Relaxed structures from a DFT study of these cases:
- HfCl4 adsorbed on a full inhibitor layer of octylphosphonic acid (bound by OctPO3H2 → PC8H18O3* + ½ H2; 5.4 per nm²) on bare Cu(111)
- the reaction [C8H18O3P]* + HfCl4 → Cl* + [C8H18O3P]HfCl3* at a full inhibitor layer of octylphosphonic acid (bound by OctPO3H2 → PC8H18O3* + ½ H2; 5.4 per nm²) on bare Cu(111)
- the reaction HfCl4 → HfCl3* + Cl* at a full inhibitor layer of octylphosphonic acid (bound by OctPO3H2 → PC8H18O3* + ½ H2; 5.4 per nm²) on bare Cu(111)
- HfCl4 adsorbed on a full inhibitor layer of octylphosphonic acid (bound by OctPO3H2 → PC8H18O3* + ½ H2; 5.4 per nm²), less one molecule per cell, on bare Cu(111)
- the reaction [C8H17O3P]H* + HfCl4 → [C8H17O3P]HfCl3* + HCl at a full inhibitor layer of octylphosphonic acid (bound by OctPO3H2 → PC8H18O3* + ½ H2; 5.4 per nm²), less one molecule per cell, on bare Cu(111)
- the reaction HfCl4 → HfCl3* + Cl* at a full inhibitor layer of octylphosphonic acid (bound by OctPO3H2 → PC8H18O3* + ½ H2; 5.4 per nm²), less one molecule per cell, on bare Cu(111)

They can include metastable forms and reference structures, such as a clean host or a free molecule. Learned potentials proposed many of the starting structures, and made any amorphous part.

A slab (C64Cu108H144O24P8), relaxed in r2SCAN+rVV10 with the first 54 atoms held:
348
Lattice="13.0813 0 0 -6.5407 11.3288 0 0 0 32.5" pbc="T T F"
Cu 2.907 0 6
Cu 7.267 0 6
Cu 11.628 0 6
Cu 0.727 1.259 6
Cu 5.087 1.259 6
Cu 9.448 1.259 6
Cu -1.454 2.518 6
Cu 2.907 2.518 6
Cu 7.267 2.518 6
Cu 0.727 3.776 6
Cu 5.087 3.776 6
Cu 9.448 3.776 6
Cu -1.454 5.035 6
Cu 2.907 5.035 6
Cu 7.267 5.035 6
Cu -3.634 6.294 6
Cu 0.727 6.294 6
Cu 5.087 6.294 6
Cu -1.454 7.553 6
Cu 2.907 7.553 6
Cu 7.267 7.553 6
Cu -3.634 8.811 6
Cu 0.727 8.811 6
Cu 5.087 8.811 6
Cu -5.814 10.07 6
Cu -1.453 10.07 6
Cu 2.907 10.07 6
Cu 1.454 0 8.056
Cu 5.814 0 8.056
Cu 10.174 0 8.056
Cu -0.727 1.259 8.056
Cu 3.634 1.259 8.056
Cu 7.994 1.259 8.056
Cu 1.454 2.518 8.056
Cu 5.814 2.518 8.056
Cu 10.174 2.518 8.056
Cu -0.727 3.776 8.056
Cu 3.634 3.776 8.056
Cu 7.994 3.776 8.056
Cu -2.907 5.035 8.056
Cu 1.454 5.035 8.056
Cu 5.814 5.035 8.056
Cu -0.727 6.294 8.056
Cu 3.634 6.294 8.056
Cu 7.994 6.294 8.056
Cu -2.907 7.553 8.056
Cu 1.454 7.553 8.056
Cu 5.814 7.553 8.056
Cu -5.087 8.811 8.056
Cu -0.727 8.811 8.056
Cu 3.634 8.811 8.056
Cu -2.907 10.07 8.056
Cu 1.454 10.07 8.056
Cu 5.814 10.07 8.056
Cu 2.176 1.253 10.098
Cu 6.523 1.257 10.15
Cu -0.035 2.515 10.1
Cu 4.345 2.507 10.069
Cu 6.56 3.755 10.098
Cu 10.903 3.76 10.145
Cu -0.001 5.004 10.135
Cu 4.347 5.034 10.087
Cu 8.717 5.01 10.06
Cu -2.179 6.258 10.091
Cu 2.18 6.259 10.083
Cu 6.554 6.284 10.124
Cu -0.014 7.538 10.071
Cu 4.365 7.526 10.087
Cu 8.71 7.542 10.094
Cu -2.195 8.795 10.054
Cu 2.162 8.798 10.096
Cu 6.532 8.785 10.135
Cu -0.008 10.046 10.098
Cu -4.396 10.067 10.136
Cu 4.348 10.064 10.095
Cu -2.218 11.327 10.109
Cu 2.153 11.315 10.129
Cu 6.515 11.311 10.088
Cu 10.871 1.235 10.171
Cu 8.709 2.477 10.166
Cu 2.169 3.756 10.151
Cu 0.707 1.265 12.03
Cu 5.099 3.777 12.013
Cu 9.457 6.269 12.05
Cu -1.508 10.06 12.05
Cu 5.039 1.246 12.129
Cu 2.918 2.516 12.147
Cu 9.465 3.755 12.101
Cu 7.284 5.028 12.106
Cu 0.754 6.281 12.057
Cu 5.128 6.283 12.13
Cu 2.915 7.522 12.055
Cu -1.491 7.551 12.061
Cu -3.627 8.824 12.08
Cu 0.685 8.796 12.139
Cu 5.03 8.756 12.1
Cu 2.889 10.031 12.108
Cu 0.626 11.279 12.14
Cu 11.575 2.491 12.195
Cu 0.717 3.744 12.198
Cu 2.923 5.022 12.177
Cu -1.422 5.071 12.218
Cu 7.316 7.564 12.205
Cu 7.205 10.054 12.173
Cu -3.735 11.308 12.206
Cu 5.079 11.318 12.162
Cu 9.37 1.187 12.255
Cu 7.221 2.514 12.261
O 8.773 4.809 13.732
O 0.831 7.534 13.776
O 4.211 1.952 13.852
O -2.892 8.752 13.943
O 6.016 10.491 13.898
O 0.764 3.339 14.136
O 5.387 6.115 14.066
O 3.972 9.057 14.133
O 0.202 11.072 14.114
O 9.144 0.543 14.174
O 11.495 2.379 14.199
O 3.07 5.066 14.18
O 7.91 7.659 14.197
O 2.354 0.304 14.263
O 7.109 3.035 14.333
O -1.136 6.015 14.253
H -1.1 11.177 14.838
P 3.563 1.012 14.885
H 10.156 2.732 14.889
H 5.686 3.621 14.943
P 8.246 3.912 14.874
H 1.792 5.381 14.941
P 4.369 5.394 14.93
H -2.415 6.419 14.949
P 0.073 6.75 14.861
P -3.863 8.064 14.896
H 6.707 8.074 14.942
H 2.659 9.383 14.88
P 5.174 9.66 14.884
H 0.981 0.847 14.95
P -0.287 2.641 14.979
P 1.483 11.21 14.957
O 1.922 9.781 15.441
O -1.936 11.298 15.407
O 0.308 1.299 15.537
O 9.419 3.086 15.486
O 5.009 4.086 15.512
O 1.068 5.766 15.542
O -3.168 6.805 15.512
O 6.019 8.531 15.541
H -1.169 8.494 15.899
H 10.569 0.064 16.042
H 6.983 5.594 15.963
H -4.913 9.852 16.019
H 2.416 2.706 16.057
H 3.285 7.123 16.087
H 6.936 1.534 16.201
H -1.359 4.348 16.171
C -0.396 7.798 16.236
C 7.748 4.888 16.291
C -4.214 9.075 16.336
C 4.732 10.612 16.339
C 3.136 1.94 16.357
C 3.969 6.329 16.402
H 0.497 8.395 16.44
C 7.608 0.723 16.489
C -0.705 3.528 16.48
H 8.634 5.476 16.529
H 4.052 2.474 16.617
H -3.275 9.582 16.58
H 5.657 11.128 16.605
H 4.89 6.827 16.716
H 8.522 1.199 16.854
H 0.213 3.989 16.851
H 10.877 2.121 17.175
H 2.526 4.922 17.203
H 7.465 7.702 17.249
H -0.421 10.635 17.186
H 1.768 0.545 17.296
H 6.447 3.47 17.285
H -1.682 6.388 17.259
H 3.329 9.24 17.268
C 7.308 4.097 17.52
C -0.82 7.019 17.484
C -4.75 8.3 17.541
C 4.233 9.794 17.532
C 2.644 1.141 17.56
C -1.371 2.702 17.579
C 3.371 5.521 17.551
C 0.43 11.193 17.584
H 8.117 3.427 17.835
H -0.008 6.35 17.785
H 4.991 9.052 17.803
H 3.425 0.441 17.88
H 4.118 4.815 17.929
H -3.986 7.597 17.89
H 1.154 10.453 17.942
H -0.652 1.981 17.985
H 1.561 2.819 18.348
H 10.469 4.314 18.262
H 6.208 5.763 18.32
H 2.185 7.159 18.272
H -1.92 8.672 18.318
H 7.189 9.949 18.314
H 9.769 0.136 18.442
H 5.764 1.462 18.358
C -1.176 7.935 18.647
C 6.5 0.741 18.74
C 2.281 2.074 18.711
C -1.885 3.609 18.69
C 6.941 5.025 18.671
C 2.908 6.437 18.675
C -5.153 9.226 18.682
C 3.94 10.682 18.734
H -0.293 8.513 18.946
H 3.169 2.645 19.016
H 7.824 5.604 18.974
H 3.76 7.034 19.029
H -4.285 9.819 18.997
H 4.854 11.211 19.034
H 7.343 1.343 19.105
H -1.057 4.226 19.065
H 9.702 2.28 19.484
H 1.405 5.138 19.5
H -2.601 6.588 19.531
H 0.829 0.758 19.588
H 5.504 3.694 19.551
H 6.462 7.925 19.568
H 2.483 9.361 19.605
H -1.515 10.726 19.55
C 2.286 5.694 19.846
C -1.722 7.168 19.844
C 1.689 1.359 19.914
C 10.555 2.865 19.851
C 6.37 4.288 19.872
C 7.354 8.483 19.881
C 3.374 9.918 19.924
C -0.655 11.307 19.905
H 7.107 3.563 20.243
H 2.992 4.937 20.214
H -0.98 6.427 20.171
H 8.075 7.729 20.221
H 2.418 0.643 20.316
H 11.268 2.134 20.256
H 4.098 9.161 20.253
H 0.068 10.573 20.287
H 0.531 3.034 20.603
H 9.376 4.518 20.565
H 5.232 5.949 20.627
H 1.186 7.371 20.627
H 8.842 0.257 20.748
H 4.725 1.627 20.651
H -2.823 8.813 20.68
H 6.281 10.157 20.701
C 5.444 0.894 21.039
C 1.244 2.308 21.018
C 10.094 3.791 20.967
C 5.953 5.212 21.006
C 1.893 6.614 20.993
C -2.097 8.061 21.016
C 6.996 9.398 21.044
C 3.009 10.821 21.093
H -2.132 4.383 21.319
H 6.822 5.792 21.341
H 2.778 7.172 21.325
H -1.213 8.625 21.34
H 10.442 0.042 21.423
H 6.306 1.48 21.386
H 2.103 2.898 21.362
H -5.191 9.954 21.356
H 8.598 2.488 21.805
H -0.254 1.012 21.857
H 4.465 3.911 21.855
H 0.385 5.341 21.855
H -3.569 6.75 21.884
H 5.51 8.122 21.938
H 1.516 9.526 21.946
H -2.582 10.911 21.883
C 9.469 3.062 22.148
C 4.824 0.166 22.223
C 0.605 1.601 22.205
C 5.345 4.476 22.191
C 1.283 5.883 22.18
C -2.675 7.302 22.203
C 6.413 8.666 22.244
C 2.404 10.08 22.278
H 10.18 2.321 22.535
H 1.984 5.114 22.529
H -1.957 6.541 22.533
H 1.315 0.874 22.622
H 6.058 3.726 22.557
H 7.122 7.899 22.583
H 3.112 9.322 22.637
H -1 10.762 22.619
H 3.682 1.837 22.935
H -0.555 3.277 22.877
H 8.339 4.734 22.881
H 4.244 6.151 22.961
H 0.236 7.577 22.98
H -3.736 8.973 23.031
H 7.865 0.435 23.052
H 5.378 10.361 23.056
C 4.391 1.106 23.34
C 0.151 2.553 23.302
C 9.049 3.996 23.274
C 4.948 5.397 23.336
C 0.929 6.806 23.337
C -3.029 8.207 23.375
C 6.076 9.592 23.405
C 2.021 11.005 23.425
H 1.01 3.14 23.645
H 9.921 4.569 23.608
H 5.258 1.686 23.676
H 5.831 5.954 23.67
H 1.831 7.342 23.657
H -2.132 8.751 23.691
H 6.982 10.129 23.711
H 9.452 0.225 23.756
H 11.713 1.273 24.175
H 7.547 2.702 24.159
H 3.44 4.103 24.209
H -0.584 5.535 24.235
H -3.662 11.156 24.229
H 8.555 6.92 24.277
H 4.565 8.339 24.332
H 0.496 9.74 24.312
C 3.765 0.393 24.53
C -0.492 1.848 24.487
C 8.43 3.272 24.462
C 4.331 4.66 24.516
C 0.32 6.078 24.527
C -3.621 7.463 24.563
C 5.481 8.871 24.606
C 1.4 10.28 24.611
H 9.138 2.566 24.903
H 5.035 3.94 24.941
H 1.019 5.347 24.94
H 0.206 1.149 24.955
H -2.914 6.732 24.961
H 6.18 8.133 25.008
H 2.093 9.547 25.032
H -2.074 11.015 24.98
H -0.815 2.56 25.25
H 8.124 3.972 25.242
H 3.461 1.101 25.304
H 4.036 5.35 25.31
H 0.05 6.772 25.326
H -3.884 8.148 25.372
H 5.234 9.569 25.409
H 1.126 10.976 25.406

A slab (C64Cl4Cu108H144HfO24P8), relaxed in r2SCAN+rVV10 with the first 54 atoms held:
353
Lattice="13.0813 0 0 -6.5407 11.3288 0 0 0 37.5" pbc="T T F"
Cu 2.907 0 6
Cu 7.267 0 6
Cu 11.628 0 6
Cu 0.727 1.259 6
Cu 5.087 1.259 6
Cu 9.448 1.259 6
Cu -1.454 2.518 6
Cu 2.907 2.518 6
Cu 7.267 2.518 6
Cu 0.727 3.776 6
Cu 5.087 3.776 6
Cu 9.448 3.776 6
Cu -1.454 5.035 6
Cu 2.907 5.035 6
Cu 7.267 5.035 6
Cu -3.634 6.294 6
Cu 0.727 6.294 6
Cu 5.087 6.294 6
Cu -1.454 7.553 6
Cu 2.907 7.553 6
Cu 7.267 7.553 6
Cu -3.634 8.811 6
Cu 0.727 8.811 6
Cu 5.087 8.811 6
Cu -5.814 10.07 6
Cu -1.453 10.07 6
Cu 2.907 10.07 6
Cu 1.454 0 8.056
Cu 5.814 0 8.056
Cu 10.174 0 8.056
Cu -0.727 1.259 8.056
Cu 3.634 1.259 8.056
Cu 7.994 1.259 8.056
Cu 1.454 2.518 8.056
Cu 5.814 2.518 8.056
Cu 10.174 2.518 8.056
Cu -0.727 3.776 8.056
Cu 3.634 3.776 8.056
Cu 7.994 3.776 8.056
Cu -2.907 5.035 8.056
Cu 1.454 5.035 8.056
Cu 5.814 5.035 8.056
Cu -0.727 6.294 8.056
Cu 3.634 6.294 8.056
Cu 7.994 6.294 8.056
Cu -2.907 7.553 8.056
Cu 1.454 7.553 8.056
Cu 5.814 7.553 8.056
Cu -5.087 8.811 8.056
Cu -0.727 8.811 8.056
Cu 3.634 8.811 8.056
Cu -2.907 10.07 8.056
Cu 1.454 10.07 8.056
Cu 5.814 10.07 8.056
Cu 6.543 1.239 10.131
Cu 2.129 1.254 10.115
Cu -0.057 2.462 10.101
Cu 4.342 2.503 10.108
Cu 2.181 3.731 10.095
Cu 10.872 3.736 10.143
Cu 6.553 3.75 10.125
Cu -0.02 5.02 10.06
Cu 4.344 5.012 10.099
Cu 8.724 5.025 10.142
Cu 2.182 6.244 10.081
Cu -2.218 6.271 10.089
Cu 6.545 6.255 10.135
Cu 0.002 7.529 10.054
Cu 4.364 7.509 10.101
Cu 8.72 7.539 10.123
Cu -2.193 8.811 10.055
Cu 2.177 8.783 10.054
Cu 6.535 8.798 10.071
Cu -4.386 10.069 10.114
Cu 0.004 10.051 10.121
Cu 4.353 10.064 10.078
Cu -2.206 11.314 10.078
Cu 2.144 11.323 10.125
Cu 10.875 1.233 10.202
Cu 8.704 2.485 10.181
Cu 6.511 11.305 10.151
Cu 0.685 3.721 11.996
Cu -1.441 7.575 12.001
Cu 2.871 10.016 12.034
Cu 2.894 0.009 12.105
Cu 5.069 1.238 12.075
Cu 5.082 3.743 12.094
Cu 2.83 4.953 12.138
Cu -1.477 5.057 12.059
Cu 0.709 6.24 12.065
Cu 2.944 7.508 12.068
Cu 7.25 7.543 12.093
Cu -3.597 8.85 12.092
Cu 0.716 8.784 12.1
Cu 5.045 8.774 12.059
Cu -1.455 10.065 12.09
Cu 7.255 10.055 12.141
Cu 0.636 1.241 12.199
Cu 9.405 1.178 12.245
Cu 7.2 2.446 12.24
Cu 2.883 2.484 12.19
Cu 9.423 3.747 12.187
Cu 7.293 5.035 12.18
Cu -3.621 6.349 12.233
Cu 5.069 6.258 12.155
Cu 0.687 11.273 12.244
Cu 5.054 11.253 12.206
Cu 11.573 2.522 12.268
O 5.132 5.043 13.819
O 7.061 8.776 13.804
O 3.104 1.147 13.854
O 8.414 4.397 13.868
Cl 1.584 7.5 13.897
O -0.96 5.367 13.995
O -3.077 9.203 14.022
O 4.979 10.533 14.086
O -0.067 11.009 14.126
O 9.371 0.479 14.219
O 0.615 1.269 14.185
O -1.468 2.96 14.243
O 2.722 4.442 14.179
O 6.866 2.518 14.388
H -1.042 6.354 14.405
O -3.635 6.746 14.386
O 4.863 7.746 14.696
H -4.023 10.133 14.68
P 1.928 0.919 14.842
H 5.502 2.812 14.826
P 4.11 4.503 14.833
H 8 6.666 14.819
O -1.316 7.604 14.754
H 1.4 4.22 14.852
P -2.827 7.941 14.869
H 9.245 1.723 14.972
P 7.949 3.431 14.973
P -0.883 4.128 14.973
P 6.368 8.098 14.973
H 4.204 8.431 15.002
P 3.832 10.943 14.997
O 4.597 3.078 15.233
O 7.033 6.71 15.15
O -4.557 10.746 15.282
O 0.588 4.023 15.438
H -0.572 8.519 15.391
O 9.137 2.589 15.503
O 3.179 9.624 15.56
P -0.052 10.848 15.615
H 4.253 0.062 15.74
O -0.096 9.275 15.982
H 11.24 1.517 16.071
H 10.321 4.758 16.196
H 5.26 1.361 16.301
H 6.59 4.871 16.306
H 3.343 6.223 16.282
C 5.097 0.287 16.39
C 11.025 0.51 16.43
C 2.145 1.716 16.442
H 1.8 2.74 16.374
C -1.705 4.663 16.448
C 4.047 5.4 16.388
C 7.521 4.341 16.461
H 8.287 5.125 16.502
H 5.031 5.853 16.523
C 6.429 8.949 16.541
H 7.159 9.753 16.466
O 1.195 11.145 16.454
H 11.993 0.042 16.614
H 3.216 1.756 16.622
H -1.305 5.672 16.58
C -3.18 8.411 16.567
H -4.263 8.497 16.635
H -2.816 9.435 16.649
H 5.45 9.405 16.677
Cl 1.092 6.897 17.046
Hf 1.794 9.196 17.114
H 0.372 1.036 17.492
H -0.962 2.912 17.514
C 1.456 1.017 17.619
H 9.324 1.163 17.596
H 4.253 3.594 17.558
H 2.633 4.272 17.569
C 3.694 4.533 17.606
H -2.945 6.544 17.64
H -4.798 11.29 17.646
C 10.18 0.503 17.703
H 8.226 2.741 17.744
C -1.475 3.852 17.734
H 7.596 7.477 17.659
C -2.626 7.585 17.728
H -1.532 7.59 17.685
C 7.517 3.57 17.779
H 5.873 7.316 17.829
C 6.673 8.053 17.757
C -1.71 11.218 17.847
H 6.532 3.126 17.941
H 3.234 10.825 17.852
H -1.386 10.191 18.023
H -2.792 11.221 18
H 10.625 3.568 18.125
Cl 3.709 8.454 18.334
H 0.369 4.628 18.562
H 6.547 0.784 18.804
H 5.109 1.797 18.812
C -0.696 4.603 18.818
H 8.882 4.885 18.805
H -1.01 5.649 18.839
C 5.46 0.764 18.922
C 1.827 1.679 18.945
C 3.997 5.237 18.921
H 5.028 5.611 18.895
H 5.9 9.657 18.945
H 11.877 0.258 19.006
C 10.914 0.778 19.01
H 2.903 1.885 18.951
H 1.342 2.659 19.009
C 7.871 4.478 18.955
H 7.199 5.344 18.974
H 3.359 6.117 19.011
C 6.692 8.909 19.019
H 11.139 1.837 19.097
C -3.103 8.124 19.075
H -3.032 9.216 19.084
H -5.451 9.469 19.069
H -4.16 7.887 19.188
Cl 0.859 9.576 19.269
H 9.059 0.624 20.104
H 4.42 3.466 20.094
H -4.54 11.214 20.118
C 10.109 0.333 20.229
H 0.418 0.617 20.199
C 1.487 0.853 20.181
H 8.428 2.852 20.249
H -0.573 2.954 20.211
C -0.903 3.999 20.2
H 2.778 4.055 20.24
C 3.82 4.383 20.166
H 5.522 7.583 20.223
H -1.303 7.826 20.227
C 5.087 0.231 20.302
C 7.802 3.754 20.29
H -2.44 6.484 20.302
C -2.37 7.579 20.29
C 6.476 8.117 20.296
H -1.259 10.484 20.322
H 3.56 10.567 20.279
H 4.009 0.342 20.447
H 6.777 3.398 20.444
H -1.983 3.964 20.401
H 7.25 7.346 20.396
H 0.87 4.673 21.238
H 6.897 0.862 21.281
C -0.221 4.735 21.348
H -0.463 5.802 21.308
H 2.935 1.83 21.441
H 9.276 4.881 21.395
C 4.201 5.144 21.431
H 5.263 5.42 21.384
H 5.726 9.79 21.413
C 5.816 0.875 21.469
C 10.64 0.913 21.533
C 1.875 1.551 21.478
H 5.533 1.931 21.548
H 10.472 1.997 21.547
C 8.217 4.602 21.485
H 7.657 5.545 21.477
H 3.646 6.092 21.455
C 6.472 8.994 21.537
H -2.959 9.227 21.541
H 11.73 0.785 21.578
H 1.329 2.497 21.552
H -4.019 7.834 21.642
C -2.964 8.13 21.581
H 7.439 9.499 21.628
H 8.928 0.378 22.725
C 1.621 0.728 22.733
H -0.428 3.088 22.726
H 4.494 3.433 22.708
C -0.642 4.164 22.698
C 3.933 4.377 22.718
H -4.378 11.104 22.664
C 5.52 0.173 22.789
C 10.021 0.291 22.776
H 0.559 0.46 22.793
H 8.492 2.926 22.809
C 7.981 3.898 22.814
H 2.877 4.09 22.754
H -1.735 4.24 22.787
C -2.255 7.669 22.843
H 5.172 7.795 22.762
H -1.197 7.959 22.8
C 6.18 8.222 22.815
H -0.61 10.484 22.755
H 3.692 10.543 22.789
H 4.434 0.056 22.899
H 6.912 3.672 22.911
H -2.27 6.573 22.887
H 6.864 7.364 22.882
H 1.091 4.755 23.825
H 7.142 1.062 23.886
C 0.001 4.837 23.903
H 5.353 5.428 23.944
H -0.221 5.908 23.883
C 6.065 0.905 24.007
C 2.037 1.454 24.006
H 3.108 1.678 23.958
H 5.625 1.907 24.047
H 1.534 2.426 24.04
C 8.433 4.704 24.024
H 9.512 4.888 23.954
C 4.29 5.161 23.974
H 7.96 5.693 23.994
H 3.743 6.111 23.966
H 5.645 9.927 24.004
C 10.527 0.928 24.065
H 11.623 0.875 24.083
H 10.287 1.998 24.058
H -3.952 7.965 24.124
C -2.888 8.231 24.11
C 6.319 9.066 24.073
H -2.848 9.326 24.071
H 7.331 9.482 24.111
C -0.471 4.235 25.22
C 5.793 0.174 25.313
H 8.871 0.336 25.336
C 9.963 0.275 25.318
C 1.731 0.678 25.278
H -0.222 3.172 25.281
H 4.521 3.459 25.307
C 8.109 4.021 25.345
H 2.917 4.183 25.343
H -1.557 4.317 25.32
C 3.983 4.41 25.264
H -0.286 10.512 25.311
H -4.304 11.036 25.281
H 0.659 0.484 25.376
H 8.579 3.035 25.403
C -2.221 7.736 25.384
H 5.016 7.898 25.358
H -1.156 7.983 25.392
C 6.036 8.291 25.352
H 3.69 10.544 25.361
H 4.719 0.035 25.467
H 7.031 3.877 25.454
H -2.306 6.649 25.471
H 6.715 7.438 25.451
H -0.02 4.736 26.08
H 4.268 4.993 26.142
H 6.184 0.723 26.173
H 10.339 0.751 26.226
H 2.055 1.224 26.166
H 8.456 4.607 26.198
H 6.159 8.918 26.237
H -2.672 8.178 26.275
